When C6H8CoO4 (C2/c, no. 15) is calculated with r2SCAN+rVV10, the density of states effective mass for electrons is 17 m_e, the effective density of states for electrons at room temperature is 1.7e+21 cm^-3, the energy offset of the next same-spin conduction band is 0.00 eV, the spin splitting between the conduction band edges is 2.02 eV, the effective mass of a hole (m*_h) is 5.6 m_e and the density-of-states mass m_d* for holes is 5.3 m_e.